DFT results

Compound	Case	Theory	Effective coordination number of Ge	Mean bond length of Ge [Å]	Effective coordination number of Zr	Mean bond length of Zr [Å]	Effective coordination number of Ti	Mean bond length of Ti [Å]
antipolar orthorhombic (Pbca) ZrO2 co-doped with 3.12 cat.% Ge and 3.12 cat.% Ti	zero pressure, one Zr30GeTiO64 SQS	r²SCAN+rVV10	5.8	1.952	6.8	2.146	6.2	2.035